{"compound": "amorphous Si3N4 with 4.3 NH2 and 4.3 NH per nm²", "system": "reaction N-H* + SiH(NMe2)3 → N-Si(NMe2)3* + H2 (SiH(NMe2)3 = tris(dimethylamino)silane), 1.16 nm² cell", "method": "optB88-vdW//r2SCAN+rVV10", "remark": "not checked against measurements; its edge-sharing tetrahedra may be unusually reactive; one patch of a glass that a learned potential made; the slab has a lower form", "E(adsorbed products) − E(separated reactants) [eV]": -1.30, "reaction energy from the separated reactants to the separated products [eV]": -1.30}
{"compound": "amorphous SiOCN with 11 at.% H (Si40O40N18C10H14 model)", "system": "reaction Si-O + HF → Si-F + H-O of one molecule with one Si-O bond, at one 1.62 Å bond picked as typical, with the attacked Si bonded to 3 O and 1 N, and the leaving O to 2 Si at an angle of 120° to the bond", "method": "rev-vdW-DF2 on r2SCAN+rVV10 geometries", "remark": "the same calculation in r2SCAN+rVV10 missed its lab check on reaction energies; the glass is a bond-switching model; the attacked bond doesn't fully break", "energy of the product minus that of the free molecule plus the empty glass [eV]": 0.63}
{"compound": "Ru(0001) at a terrace loading of 1.0 Cl/nm²", "system": "etch step *RuO2Cl + *Cl → RuO2Cl2(g) (the Ru is an adatom, and takes Cl from the terrace), 1.01 nm² cell", "method": "r2SCAN+rVV10", "remark": "not checked against measurements; a structure isn't fully relaxed; the initial surface has a lower form", "reaction energy with the product kept adsorbed in its lowest-energy geometry found [eV]": 0.35}
{"compound": "step in which adsorbed H2O and adsorbed I react to give adsorbed HI and adsorbed OH on Al/Ni-terminated NiAl(110)", "method": "optB88-vdW//rev-vdW-DF2", "remark": "not checked against measurements", "energy change of the surface reaction, each species adsorbed on its own [eV]": 0.94}
{"compound": "the reaction CH2NH* → CH2N* + H* on Si-terminated PtSi(011) (axes b < a < c)", "method": "optB88-vdW//rev-vdW-DF2", "remark": "not checked against measurements", "energy change of the surface reaction, each species adsorbed on its own [eV]": 0.18}
{"compound": "amorphous HfO2 with 6.7 OH/nm²", "system": "reaction O-H* + HfCp(NMe2)3 → O-Hf(C5H5)(NMe2)2* + HNMe2 (HfCp(NMe2)3 = (cyclopentadienyl)tris(dimethylamido)hafnium) at a full inhibitor layer of (dimethylamino)trimethylsilane (bound by SiMe3(NMe2) + H* → SiC3H9* + C2H7N; 2.5 per nm²), 1.19 nm² cell", "method": "optB88-vdW//r2SCAN+rVV10", "remark": "not checked against measurements; a surface atom is drawn up, over an unknown barrier; one patch of a glass that a learned potential made; other bonds change too; the separated products may be too high", "reaction energy from the separated reactants to the separated products [eV]": -0.17}
{"compound": "bond scission of adsorbed AlHF that gives AlH* and F* on molybdenum (110)", "method": "rev-vdW-DF2", "remark": "this method puts whole depositions too far uphill", "energy change of the surface reaction, each species adsorbed on its own [eV]": 0.71}
{"compound": "CF2CCHC(CF2)O* → CFCCHC(CF2)O* + F* on the Al-terminated θ-CuAl2(001) surface", "method": "rev-vdW-DF2", "remark": "not checked against measurements", "energy change of the surface reaction, each species adsorbed on its own [eV]": -1.93}
{"compound": "reaction SiH2OCH(CH2N(CH3)2)(CH3)* → SiHOCH(CH2N(CH3)2)(CH3)* + H* on Ni/Si-terminated NiSi(010) (axes b < a < c)", "method": "RPBE//rev-vdW-DF2", "remark": "not checked against measurements", "energy change of the surface reaction, each species adsorbed on its own [eV]": -0.55}
{"compound": "hydroxylated monoclinic ZrO2(-111), with 4.5 bridging OH per nm²", "system": "reaction C6H11O* + H2 → C6H12O + H* at a full inhibitor layer of 3-hexyne (bound by hexyne + H* → C6H11*; 3.0 per nm²), 1.33 nm² cell", "method": "optB88-vdW//r2SCAN+rVV10", "remark": "r2SCAN+rVV10 missed its lab check on layers' densities and losses", "E(adsorbed products) − E(separated reactants) [eV]": 1.14, "reaction energy from the separated reactants to the separated products [eV]": 2.26, "byproduct desorption energy, E_des [eV]": 1.12}
{"compound": "the reaction cyclo[CH(O)CHCH2CH2CHCH]* → cyclo[CH(O)CHCH2CHCHCH]* + H* on Ir(211)", "method": "rev-vdW-DF2", "remark": "not checked against measurements", "energy change of the surface reaction, each species adsorbed on its own [eV]": -0.76}
{"compound": "reaction Ta((CH3)3CN)(N(CH3)2)2* → Ta(N(CH3)2)2* + (CH3)3CN* on Si-terminated TaSi2(10-12)", "method": "rev-vdW-DF2", "remark": "this method puts whole depositions too far uphill", "energy change of the surface reaction, each species adsorbed on its own [eV]": -0.18}
{"compound": "the reaction AlF* → Al* + F* on Rh(111)", "method": "optB88-vdW//rev-vdW-DF2", "remark": "this method puts whole depositions too far uphill", "energy change of the surface reaction, each species adsorbed on its own [eV]": 2.15}
{"compound": "dissociation of adsorbed C6H6 into adsorbed cyclo[CCHCHCHCHCH] and adsorbed H on Ni(111)", "method": "r2SCAN+rVV10//rev-vdW-DF2", "remark": "not checked against measurements", "energy change of the surface reaction, each species adsorbed on its own [eV]": 0.71}
{"compound": "splitting of Al(CH3O)(CH3)* into Al(CH3)* and CH3O* on the Al3Ta(110) surface with aluminum as the outermost layer", "method": "optB88-vdW//rev-vdW-DF2", "remark": "this method puts whole depositions too far uphill", "energy change of the surface reaction, each species adsorbed on its own [eV]": 0.67}
{"compound": "the reaction Al(CH3CH(CH2)CH3)F* → Al(CH3CH(CH2)CH3)* + F* on Al-terminated γ-TiAl(110)", "method": "rev-vdW-DF2", "remark": "this method puts whole depositions too far uphill", "energy change of the surface reaction, each species adsorbed on its own [eV]": 0.31}
{"compound": "clean copper (111) surface", "system": "reaction MoCl5 → MoCl4* + Cl* at a full inhibitor layer of butylphosphonic acid (bound by BuPO3H2 → PC4H10O3* + ½ H2; 5.4 per nm²), less one molecule per cell,, 1.48 nm² cell", "method": "optB88-vdW//r2SCAN+rVV10", "remark": "not checked against measurements; the inhibitors move aside, over an unknown barrier; the reference layer relaxed to a lower form", "E(adsorbed products) − E(separated reactants) [eV]": -0.91}
{"compound": "otherwise clean Si0.5Ge0.5(001)-2×1, strained to the lattice of Si (−2.0%)", "system": "reaction Cl* + H* → HCl(g) (recombinative desorption) at neighbouring atoms of two dimers in one row (Si-Cl and Ge-H), 2.36 nm² cell", "method": "r2SCAN+rVV10", "remark": "not checked against measurements; one random arrangement of the alloy", "ΔE_rxn (separated products) [eV]": 2.17, "surface reaction energy excluding product desorption [eV]": 1.78, "E_des (product) [eV]": 0.39}
{"compound": "Si28B6P4O75 glass (a borophosphosilicate with Si, B and P in the atomic proportions 14:3:2)", "system": "reaction P=O + H2O → P(OH)-OH of one molecule with one P=O bond, lowest found in a search over such bonds", "method": "rev-vdW-DF2 on r2SCAN+rVV10 geometries", "remark": "the same calculation in r2SCAN+rVV10 missed its lab check on reaction energies; the glass is a bond-switching model", "energy of the product minus that of the free molecule plus the empty glass [eV]": -0.84}
{"compound": "bond scission of adsorbed SiHCH3 that gives SiCH3* and H* on cobalt (0001)", "method": "rev-vdW-DF2", "remark": "not checked against measurements", "energy change of the surface reaction, each species adsorbed on its own [eV]": -0.22}
{"compound": "amorphous Al2O3 with 7.2 OH per nm²", "system": "reaction O-H* + MoCl5 → O-MoCl4* + HCl at a full inhibitor layer of benzotriazole (bound by benzotriazole + OH* → C6H4N3* + H2O; 3.6 per nm²), less one molecule per cell,, 1.11 nm² cell", "method": "r2SCAN+rVV10", "remark": "not checked against measurements; one patch of a glass that a learned potential made; the slab has a lower form", "reaction energy from the separated reactants to the separated products [eV]": -1.13}
{"compound": "the reaction AlH(CH3)Cl* → AlHCl* + CH3* on Al-terminated RuAl(100)", "method": "rev-vdW-DF2", "remark": "this method puts whole depositions too far uphill", "energy change of the surface reaction, each species adsorbed on its own [eV]": 0.54}
{"compound": "clean strained-Si (001) surface (2×1, −1.5% in-plane strain)", "system": "reaction Al (second layer) + Si (top layer) → Al (top layer) + Si (second layer) (direct exchange between the top two layers; the two bonded atoms swap places directly, with no adatom or vacancy to help), 2.29 nm² cell", "method": "r2SCAN+rVV10", "remark": "not checked against measurements; the reference surface relaxed to a lower form", "reaction energy (ΔE_rxn) [eV]": -0.41, "ΔE_r to the product at the lowest-energy site found [eV]": -0.57}
{"compound": "the reaction O2* → 2 O* on Al/Ir-terminated IrAl(110)", "method": "r2SCAN+rVV10//rev-vdW-DF2", "remark": "not checked against measurements", "energy change of the surface reaction, each species adsorbed on its own [eV]": -4.50}
{"compound": "methylated amorphous SiO2 (a model of SiOCH), with 2.8 Si-CH3 and 1.4 OH per nm²", "system": "reaction Mo(CO)6 → Mo(CO)5* + CO, 1.45 nm² cell", "method": "HSE06-D3(BJ)//r2SCAN+rVV10", "remark": "not checked against measurements; one patch of a glass that a learned potential made; the slab may have a lower form", "E(adsorbed products) − E(separated reactants) [eV]": 0.35, "reaction energy from the separated reactants to the separated products [eV]": 0.51, "byproduct desorption energy, E_des [eV]": 0.16}
{"compound": "the reaction SiH3OC(CH3)(CHC(CH3)(O))* → SiH2OC(CH3)(CHC(CH3)(O))* + H* on Co/Si-terminated CoSi2(110)", "method": "RPBE//rev-vdW-DF2", "remark": "not checked against measurements; a lower, chelated state may have been missed", "energy change of the surface reaction, each species adsorbed on its own [eV]": -0.67}
{"compound": "Cu2O(100) with 5.6 bridging OH/nm² (model of native copper oxide)", "system": "reaction CoCp(CO)2 → C7H4CoO2* + H* (by C-H scission; CoCp(CO)2 = dicarbonyl(cyclopentadienyl)cobalt), 1.43 nm² cell", "method": "HSE06-D3(BJ)//r2SCAN+rVV10", "remark": "not checked against measurements", "reaction energy to the adsorbed products relative to the separated reactants (annealed surface) [eV]": -0.96}
{"compound": "formation of MoO2(NH)Br* and HBr* from MoO2(HBr)(NH)Br* on the Mo/N-terminated (001) facet of β-phase Mo2N", "method": "optB88-vdW//rev-vdW-DF2", "remark": "this method puts whole depositions too far uphill; the program warned about an electronic state", "energy change of the surface reaction, each species adsorbed on its own [eV]": -0.29}
{"compound": "clean TiN(100)", "system": "reaction CF3C2H4SH → C3H4F3S* + H* (by S-H scission, with the H going to the surface's N), 1.16 nm² cell", "method": "RPBE//r2SCAN+rVV10", "remark": "not checked against measurements", "E(adsorbed products) − E(separated reactants) [eV]": 0.21}
{"compound": "decomposition of adsorbed (CH3)3CNH2 to adsorbed (CH3)3CNH and adsorbed H on the silicon-terminated (10-11) face of hexagonal MoSi2", "method": "RPBE//rev-vdW-DF2", "remark": "not checked against measurements", "energy change of the surface reaction, each species adsorbed on its own [eV]": -0.24}
{"compound": "the reaction SiCl2SiCl3* → SiCl3* + SiCl2* on Co/Si-terminated CoSi(100)", "method": "r2SCAN+rVV10//rev-vdW-DF2", "remark": "not checked against measurements; an adsorbate has partly split; the slab's lower magnetic state isn't used", "energy change of the surface reaction, each species adsorbed on its own [eV]": -0.25}
{"compound": "amorphous MoO3 with 4.1 OH per nm² (a model of molybdenum's native oxide)", "system": "reaction [C2H3O2]* + HfCl4 → Cl* + [C2H3O2]HfCl3* at a full inhibitor layer of acetic acid (bound by AcOH + OH* → C2H3O2* + H2O; 4.1 per nm²), 1.46 nm² cell", "method": "optB88-vdW//r2SCAN+rVV10", "remark": "not checked against measurements; a surface atom is drawn up, over an unknown barrier; in the adsorbed product the ligand only bridges to the surface; one patch of a glass that a learned potential made; other bonds change too; the reference layer relaxed to a lower form", "E(adsorbed products) − E(separated reactants) [eV]": -1.08}